the aqueous conversion of [In(C7H5O3)(OH)(H2O)4]⁺ (octahedral, singlet, ligand bound by 1 carboxyl O, protonated at phenolic O) to [In(C7H5O3)(OH)(H2O)3]⁺ (octahedral, singlet, ligand bound by 2 carboxyl O, protonated at phenolic O), balanced by liquid water; ligand, in any protonation state: salicylate; ωB97M-V/SMD//B3LYP-D4 with no outer waters (remark: not checked against measurements); Gibbs energy change under standard-state conditions at 25 °C -0.3 kJ/mol
rearranged hydroxyl-terminated (OH) hexagonal La2O3(0001) slab in which Cl atoms replace 5.0 OH groups per nm², reaction OH(surface) + HCl(g) → Cl(surface) + H2O(g), 1.20 nm² surface cell; r²SCAN+rVV10 (remark: not checked against measurements; a rebuilt layer, which a real surface needn't reach); ΔEr averaged over coverage from 0 to this value -0.96 eV; mean energy change of the reaction on going from 2.5 nm⁻² to this coverage -0.81 eV
gas-phase reaction YCp3 → YCp2 + Cp; PBE0-D3(BJ); d_min(Y-C) to the leaving ligand in the reactant 2.656 angstrom; upper end of the range of Y–C distances to the leaving ligand in the optimized reactant structure 2.710 angstrom; Wiberg-Mayer bond order to the leaving group (total) 0.99; total Bader charge of the departing ligand in the reactant complex -0.65 e; electronic dissociation energy with fragments kept at their geometries in the reactant 436 kJ/mol
TiN, silver substitutional on titanium; r2SCAN (remark: not checked against measurements); defect relaxation volume 6.1 Å³; strain derivative of the formation energy under tensile biaxial strain in the (001) plane -177 meV/%; formation energy change per unit tensile strain under [100] uniaxial stress -73 meV/%
amorphous Ga-Zn-O with Ga:Zn = 5:1, Zn atom (bonded to 4 O; 2.38 Å from the defect) at an O vacancy (charge +2; the missing O was bonded to 2 Ga and 1 Zn; nearest metals Ga at 2.0 Å, Zn at 2.4 Å, Ga at 2.9 Å, Ga at 3.0 Å and Ga at 3.1 Å); LAK on r²SCAN geometries (remark: such values missed their lab check; a learned potential made the glass; includes a lasting rearrangement of the glass); C_Q (e²qQ/h) of ⁶⁷Zn 33.4 MHz
reaction Ru(C2H5)Cp(CO)2* → Ru(cyclo[CCHCHCHCH])(C2H5)(CO)2* + H* on Ru(0001) precovered with 5.0 C2H5 per nm², surface cell area 1.59 nm²; RPBE//rev-vdW-DF2 (remark: the layer rearranges into a higher form than its reference, and a lower one may exist; the search may have missed a lower arrangement of the layer; the reactant is unbound in this method, so this means little); ETS − EIS, with the adsorbed reactant as initial state 0.76 eV
an adlayer of atomic N on Si-terminated TaSi2(10-12), 1.53 nm² cell; optB88-vdW//rev-vdW-DF2 (remark: not checked against measurements; the surface itself rearranges); mean reaction energy per adsorbate for forming the adlayer from N2(g), at 3.9 nm⁻² -1.25 eV; mean reaction energy per adsorbate for forming the adlayer from N2(g), at 5.9 nm⁻² -1.13 eV; mean reaction energy per adsorbate for forming the adlayer from N2(g), at 7.9 nm⁻² -1.10 eV; mean reaction energy per adsorbate for forming the adlayer from N2(g), at 9.8 nm⁻² -1.02 eV; mean reaction energy per adsorbate for forming the adlayer from N2(g), at 15.7 nm⁻² -0.90 eV
process RhI3(g) + e⁻ → RhI2(g) + I⁺(g) + 2e⁻; ωB97M-V//ωB97X-D3(BJ) (remark: not checked against measurements; includes a large, rough spin-orbit shift; a ground state's spin is unsure); minimum energy thermochemically required for the reaction at 0 K 11.73 eV
monoclinic InGaZnO4 [P2/m], manganese substitutional on gallium, Ga and Zn ordered in rows, charge +1, spin 3/2, about Cs symmetry, nucleus: Ga with 4 O at 1.88 to 1.90 Å, 3.15 Å from the atom with the most spin; HSE06; ⁶⁹Ga quadrupole coupling constant -8.99 MHz; η 0.81; spin density integrated over the atom's Voronoi cell 0.005 electrons; s-orbital spin population in the atom's PAW sphere 0.002 electrons; p-orbital spin population in the atom's PAW sphere 0.003 electrons
4H-SiC, calcium substitutional on silicon, Wyckoff 2a site, 4-fold coordinated by C, mean neighbour distance 1.88 Å; HSE06; zero-phonon line (ZPL) for electron capture at q = -1 1.58 eV; structural relaxation energy after a defect of charge -1 captures an electron 0.46 eV; ⟨ħω⟩ (e⁻ capture, initial q = -1) 79 meV; lower bound to the Huang-Rhys S factor for electron capture at a centre in charge state -1 5.8; classical barrier for electron capture by multiphonon emission at a center of charge -1 0.68 eV; photoluminescence peak energy for radiative recombination of a conduction-band electron with the defect in charge state -1 1.12 eV
orthorhombic RhSi [Pnma], free-standing (001) slab, 0.32 nm thick,, 4 atomic layers, Si termination top and bottom, bulk-truncated d12(Si–Rh) = 0.93 Å, 300 K, I ∥ [010], site-projected within atomic spheres; r2SCAN (remark: the relaxation wasn't fully converged; magnetic here, unlike the bulk, perhaps spuriously; functionals differ widely on its moments); layer-resolved ballistic conductance fraction (layer 1 from the top, Si plane) 10.4 %; layer-resolved ballistic conductance fraction (layer 2 from the top, Rh plane) 39.6 %
model SiOCH: methylated a-SiO2, 2.8 Si-CH3 nm⁻², 1.4 OH nm⁻², reaction C2H3O2* + H2 → AcOH + H* at a full inhibitor layer of acetic acid (bound by AcOH + OH* → C2H3O2* + H2O; 0.7 per nm²), supercell area 1.45 nm², p_gas = 10 Pa; transition-state theory on ωB97M-V//r²SCAN+rVV10 (remark: r2SCAN+rVV10 missed its lab check on layers' densities and losses; one patch of a glass that a learned potential made; the slab may have a lower form); kB T² d ln k/dT for the reaction from the adsorbed state at 250 °C 1.68 eV; log10 of the first-order rate constant for reaction of the adsorbed species, in s⁻¹, at 250 °C -6.6; common logarithm of the rate coefficient for the reverse process (per second) at 250 °C 2.9; Ea,des of the gaseous product at 250 °C (Arrhenius) 0.38 eV; log10 of the rate coefficient for desorption of the gaseous product in s⁻¹ at 250 °C 12.4; lg of the reactive collision probability at the surface at 250 °C -19.1
CH3CC(a) → CH2CC(a) + H(a) on the Mo(110) facet; harmonic transition-state theory on r²SCAN+rVV10//rev-vdW-DF2 (remark: the same calculation in rev-vdW-DF2 missed its lab check on barriers); 200 °C forward rate constant, log10(k/s⁻¹) 6.5; 300 °C forward rate constant, log10(k/s⁻¹) 7.7; 400 °C forward rate constant, log10(k/s⁻¹) 8.4; log10(k_rev/s⁻¹) at 300 °C, per site at unit coverages 7.7
SnO2 (P42/mnm) heavily doped with Hf to 1.7×10²¹ cm⁻³ (6.25% substitution of Sn), periodic dopants in charge state q = 0, undoped lattice parameters from r2SCAN, w/o SOC; LAK on r²SCAN geometries (remark: not checked against measurements); center of the conduction-band Hf d level relative to the valence band edge 5.20 eV; onset of the Hf d band within the conduction band, measured from the valence band top 4.94 eV; E_max(Hf d level in CB) − Ev 5.67 eV; occupied fraction of the conduction-band hafnium d level 0.0 %; Hf site-projected character of the CB-resonant Hf d state 41 %
gas-phase dissociative ionization e⁻ + PdH(acac) → PdH⁺ + acac + 2 e⁻, acac: acetylacetonato; r²SCAN-D4//ωB97X-D3(BJ) (remark: not checked against measurements); minimum energy thermochemically required for the reaction at 0 K 11.63 eV
O vacancy near the HfO2/SiO2/Si0.75Ge0.25(001) interface (Si0.75Ge0.25 strained to Si), 0.3 Å into the Si0.75Ge0.25 from interface 1, the upper (001) face of Si0.75Ge0.25 against SiO2, total charge 0, reaction: Si-Si + NH3 → Si-NH2 + H-Si; r²SCAN + harmonic transition-state theory (remark: one path at one site in one model; only H's modes are counted; no tunnelling; not checked against measurements); factor by which the forward reaction is faster with hydrogen than with deuterium at 125 °C 5.5; factor by which the forward reaction is faster with hydrogen than with deuterium at 400 °C 2.8; kH/kD for the reverse reaction at 125 °C 1.9; kH/kD for the reverse reaction at 400 °C 1.6
one H2 molecule on free-standing graphene with a divacancy whose 4 rim atoms are replaced by O; rev-vdW-DF2 on r²SCAN+rVV10 geometries (remark: r2SCAN+rVV10 missed its lab check on the few such cases measured; partly strain, at r2SCAN+rVV10's lattice constant); permeation transition-state energy relative to the gas phase 2.16 eV; penetration barrier relative to the physisorption minimum 2.23 eV
gas-phase dissociative ionization e⁻ + SbCl2(OMe) → SbCl(OMe) + Cl⁺ + 2 e⁻; PBE0-D3(BJ)//ωB97X-D3(BJ) (remark: not checked against measurements); minimum energy thermochemically required for the reaction at 0 K 16.52 eV
amorphous Al2O3 with 7.2 OH per 100 Å² of surface, MoCl5 adsorbed on a full inhibitor layer of methanesulfonic acid (bound by MeSO3H + OH* → CH3SO3* + H2O; 3.6 per nm²), less one molecule per cell,, 1.11 nm² supercell; transition-state theory on r²SCAN+rVV10 (remark: not checked against measurements; one patch of a glass that a learned potential made; the adsorbed precursor has a lower state, perhaps behind a barrier; the slab has a lower form; with estimated vibrations); Arrhenius Ea for molecular desorption at 400 °C 1.12 eV; log10 A (s⁻¹), molecular desorption, 400 °C 17.4; log10 k_des (k_des in s⁻¹) for desorption of the intact molecule at 250 °C 6.5; log10 k_des (k_des in s⁻¹) for desorption of the intact molecule at 400 °C 9.0; log10 k_des (k_des in s⁻¹) for desorption of the intact molecule at 550 °C 10.5
hafnium substituting for indium together with added hydrogen near the amorphous HfO2/amorphous In3GaZn2O8 interface, 3.1 Å from interface 1 on the amorphous In3GaZn2O8 side; r2SCAN (remark: one site in one model; not checked against measurements); H binding energy relative to interstitial H 6.3 Å into a-In3GaZn2O8, positive if bound, EF at the VBM of a-In3GaZn2O8 -0.27 eV; E_bind (> 0 if bound) relative to interstitial H 6.3 Å into amorphous In3GaZn2O8, EF at mid-gap (a-In3GaZn2O8) -0.27 eV; binding energy (positive if bound) relative to interstitial H 6.3 Å into the amorphous In3GaZn2O8, Fermi level at the CBM of amorphous In3GaZn2O8 -0.27 eV
the reaction SiCl2* → SiCl* + Cl* on Si/Ti-terminated Ti5Si3(0001); harmonic transition-state theory on RPBE//rev-vdW-DF2 (remark: its magnetic state may differ from rev-vdW-DF2's; the program warned about an electronic state; the barrier may be too low, as DFT didn't follow the whole path; the saddle is mainly another motion than the bond's breaking); log10(k_rev/s⁻¹) at 300 °C, per site at unit coverages 3.0; log₁₀ of the surface reaction probability per collision from the gas phase at 300 °C 0.0
monoclinic HfO2 [P21/c], carbon substitutional on hafnium, q = 0, C displaced into an interstitial–vacancy-like geometry, n_def = 1 × 10²⁰ cm⁻³, isotropic average; r²SCAN + T-matrix and Boltzmann transport (remark: this method missed its lab check; the host's anharmonic force constants fit less well than usual); lattice thermal conductivity (T = 300 K, boundary mean free path Λb = 20 nm) 4.29 W/(m K); lattice thermal conductivity (T = 300 K, boundary mean free path Λb = 100 nm) 6.14 W/(m K); lattice thermal conductivity (T = 300 K, boundary mean free path Λb = 1000 nm) 8.32 W/(m K)
C15 YRh2, DFT-r2SCAN optimised crystal structure; LAK; ballistic conductance per unit area across the (001) plane 0.468 ×10¹⁵ S/m²; ballistic conductance per unit area across the (110) plane 0.465 ×10¹⁵ S/m²; ballistic conductance per unit area across the (111) plane 0.455 ×10¹⁵ S/m²
reaction IrCp(CO)2* → Ir(CO)2* + (Cp)* on Ir(211); rev-vdW-DF2 (remark: this method missed its lab check; the barrier may be too low, as DFT didn't follow the whole path; it probably has a faster way to split; an earlier saddle may be higher; the top lies below the separated reactants or products); transition-state energy relative to the gas-phase reactant -4.96 eV